Simulation summary

crystal; space group; case; theory; remark; result
clean amorphous InGaZnO4; -; "C atom (bonded to 3 H and Ga; C-Ga 2.01 Å) of intact adsorbed GaMe3, at a coverage of 0.86/nm²"; HSE06 ΔSCF on r2SCAN+rVV10 geometries; "its lab check passed, but had no case like this; one small patch, and a learned potential made the glass; at best metastable, as a reacted form is lower"; C 1s core-electron binding energy (CEBE) from the adsorbate-free substrate's vacuum level on a scale anchored to one measured line 289.31 eV
amorphous phase of Ta2O5; -; reaction Ta-O + NH3 → Ta-NH2 + H-O of one molecule with one Ta-O bond, one representative site, d(Ta–O) = 2.02 Å, ∠Ta–O–Ta = 167°, attacked Ta bound to 6 O, leaving O to 2 Ta; r2SCAN+rVV10; "a learned potential made the glass; other bonds change too; rough, as the saddle's unstable mode wasn't resolved; the attacked bond doesn't fully break; a higher saddle may lie on the way"; change in zero-point energy from the isolated gas molecule and empty glass to the transition state 0.06 eV
amorphous multicomponent oxide with In, Ga and Zn cations in a mole ratio of 5:1:3; -; "O atom (bonded to 3 In; 2.00 Å from the defect) at interstitial H (charge +1; as a hydroxyl; nearest metals In at 2.6 Å, Zn at 2.6 Å, In at 2.6 Å, In at 2.6 Å and In at 2.7 Å)"; r2SCAN; "not checked against measurements; a learned potential made the glass; without the cell's charged background, about 0.2 eV higher per unit of positive charge; with the core hole its sign may differ"; "initial-state O 1s binding energy relative to the average for oxygen in the defect-free film -0.28 eV; defect-induced initial-state shift in the O 1s binding energy of the same atom 0.12 eV"
the gas-phase ion-pair formation e⁻ + Si(SiH3)Cl → SiCl⁺ + SiH3⁻ + e⁻; -; -; CCSD(T)//ωB97X-D3(BJ); not checked against measurements; thermodynamic energy threshold E_thr at 0 K 8.34 eV
amorphous silicon oxycarbide with 9% C and no H (modelled as Si42C10O64); -; reaction Si-O + HF → Si-F + H-O of one molecule with one Si-O bond, at one 1.7 Å bond picked for a low transition state, with the attacked Si bonded to 3 O and 1 C, and the leaving O to 2 Si at an angle of 125° to the bond; r2SCAN on r2SCAN+rVV10 geometries; "the same calculation in r2SCAN+rVV10 missed its lab check on reaction energies; the glass is a bond-switching model"; reaction energy relative to the gas-phase molecule and the pristine glass (negative = exothermic) -1.75 eV
pair of neutral Zn and Se atoms in vacuum; -; b = 0 trajectory on the lowest electronic state found, as a function of relative translational energy; scalar-relativistic LDA; not checked against measurements; "r_min at 1 eV 1.693 Å; r_min at 3 eV 1.612 Å; r_min at 10 eV 1.450 Å; r_min at 30 eV 1.245 Å; r_min at 100 eV 1.000 Å; r_min at 300 eV 0.796 Å"
tetragonal (P42/nmc) Hf0.5Zr0.5O2 co-doped with 3.12 at.% Y and 3.12 at.% Ta (cation basis); -; relaxed lattice parameters and positions (zero stress), one Hf15Zr15YTaO64 SQS, no configurational averaging; r2SCAN+rVV10; -; cell volume normalized per cation site 33.38 Å^3
clean monoclinic HfO2(001) slab; -; "surface Hf atom (bonded to 5 O, and to 2 F of the adsorbate; 1.2 Å below the adsorbate-free surface's top heavy atom) beside reacted WF6 (split into F5OW (with O from the slab, on Hf) and F (on Hf)), at a coverage of 0.95/nm²"; HSE06 ΔSCF on r2SCAN+rVV10 geometries; "its lab check passed, but had no case like this; the surface is metastable, as it has a lower form; its calibration, in a metal, may not carry over; other products may be lower; less sure for a transition metal in a compound"; Hf 4f7/2 core-electron binding energy (CEBE) from the adsorbate-free substrate's vacuum level on a scale anchored to one measured line 22.61 eV
wurtzite Al0.67Sc0.33N with Gd on 4.17% of the cation sites; -; stress-free, one quasi-random Al30Sc16Gd2N48 cell; HSE06; not checked against measurements; "a-axis length 3.297 Å; c-axis length 5.013 Å"
gas-phase dissociative electron attachment e⁻ + SiMe2Et → SiMe2⁻ + C2H5; -; -; B2GP-PLYP-D3(BJ)//ωB97X-D3(BJ); not checked against measurements; thermodynamic energy threshold E_thr at 0 K 2.11 eV
Si(001) surface covered with Si4O5N2; -; Si dangling bond (backed by three Si, a centre of the Pb family) near the interface, 0.9 Å into the Si from interface 1, total charge -1, reaction: Si-H + H in a bond of the channel → bare Si + H2; r2SCAN; "one path at one site in one model; the bonds that change differ from those named; only H's modes are counted; the same calculation in HSE06 missed its lab check"; "ΔE_ZPE‡ (forward, H) -0.094 eV; ZPE correction to the forward barrier (D) -0.066 eV; ΔZPE of the reverse barrier with hydrogen -0.097 eV; zero-point correction to the reverse barrier with deuterium -0.069 eV; ZPE(final state) − ZPE(initial state), H isotope 0.004 eV; ΔZPE of reaction for D 0.003 eV"
gas-phase dissociative electron attachment e⁻ + Sb(vinyl)2 → Sb(vinyl)⁻ + C2H3; -; -; ωB97M-V//ωB97X-D3(BJ); not checked against measurements; thermodynamic energy threshold E_thr at 0 K 1.55 eV
perovskite SrTiO3 with 1 Sc for Ti and 1 interstitial H in 8 formula units; -; lowest arrangement found, stress-free, space group P1, pseudocubic axes a ≤ b ≤ c, single domain at 0 K and fixed strain; LDA; "the same calculation in r2SCAN+rVV10 missed its lab check; the cell is polar, so this may be a frozen ferroelectric's response; omits the quantum motion that keeps real SrTiO3 non-polar"; "smallest principal static dielectric constant εs,min 103; intermediate principal static relative permittivity 112; largest eigenvalue of the static dielectric tensor 228"
copper; #225; substitutional Au (Au_{Cu}); RPBE + defect scattering theory; spin-orbit coupling would change it; residual resistivity increase per at.% of defects, dilute limit 0.305 μΩ cm per at.%
atomic C adsorbed on Al-terminated θ-CuAl2(001); -; -; optB88-vdW//rev-vdW-DF2; the same calculation in rev-vdW-DF2 missed its lab check; formation energy with CH4(g) and H2(g) as reference states 1.83 eV
gaseous NEt⁺; -; doublet, rearranged, cation of: ethylnitrene; ωB97X-D3(BJ); -; "shortest C–H distance 1.091 Å; C–C distance 2.590 Å; shortest C–N distance 1.232 Å"
excess Ga atom in non-crystalline In2O3; -; +3 charge state, Fermi level at the middle of the gap, averaged over supercells using the most stable site in each; HSE06 on r2SCAN geometries; "not checked against measurements; a learned potential made the glass"; solution energy relative to a free Ga atom -7.96 eV
SiH(ads) on Ir(111); -; surface cell area 1.03 nm²; rev-vdW-DF2; -; "φ (coverage 7.8 nm⁻²) 4.08 eV; Bader net charge per adsorbed species (mean) at 7.8/nm² 1.11 e; φ (coverage 9.7 nm⁻²) 3.84 eV; Bader net charge per adsorbed species (mean) at 9.7/nm² 1.08 e; φ (coverage 10.7 nm⁻²) 3.76 eV; Bader net charge per adsorbed species (mean) at 10.7/nm² 1.03 e"
wurtzite Al0.67Sc0.33N:Be (6.25% of cation sites) with compensating N vacancies (2.08% of N sites); -; relaxed lattice parameters and positions (zero stress), one Al29Sc16Be3N47 SQS, no configurational averaging; LDA; -; longitudinal acoustic velocity along c (open circuit) 8.50 km s⁻¹
magnesium- and titanium-codoped wurtzite AlN, with 8.33% and 8.33% of cation sites occupied, respectively; -; (0001) layer biaxially strained by +3%, one Al40Mg4Ti4N48 quasirandom cell, no configurational averaging; r2SCAN; the same calculation in r2SCAN+rVV10 missed its lab check; kt² 22.1 %
gas-phase reaction SiCl(CH3)3 + Si(NH2)3 → Si(CH3)3 + SiCl(NH2)3; -; "second reactant: a molecular model of a K centre, which is a threefold Si with an unpaired electron; surface modeled: silicon nitride"; ωB97X-D3(BJ); -; "d(Si-Cl) for the reacting bond of reactant 1 2.08 Å; Mayer's bond order for the reacting silicon-chlorine bond in the first-listed reactant 1.09; Hirshfeld partial charge on the Si atom of the first reactant 0.39 e"
substitutional fluorine impurity (F_O) in amorphous In-Ga-Zn-O of composition In:Ga:Zn = 5:1:6; -; -; HSE06; "a learned potential made the glass; not checked against measurements; some sites trap no further electrons; some of its traps are shallow in r2SCAN, and may ionise in a larger cell"; σ of ε(+1/-1) over sites 0.29 eV
gaseous HfFCl3; -; name: trichlorofluorohafnium; ωB97M-V//ωB97X-D3(BJ); -; "contribution of chlorine 3p atomic orbitals to the molecular orbital that loses an electron on vertical ionization 100 %; RMS radius of the orbital vacated by vertical ionization 2.4 Å"
amorphous SiO2 surface carrying 4.1 × 10¹⁴ OH/cm²; -; "band of the O-H stretch of hydrogen-bonded OH bonded to Si (the higher in wavenumber of 2 such; one mode per cell) at the reacting site after the step O-H* + SiH3(NiPr2) → O-SiH3* + HNiPr2, cell area 1.5 nm²"; rev-vdW-DF2; "not checked against measurements; one small patch, and a learned potential made the glass; the product may have lower forms"; IR intensity per cell from the dynamic dipole normal to the surface 13 km/mol